First-principles data

## SiGe (space group P3m1)
WC results
formation energy from the elements: 0.02 eV/atom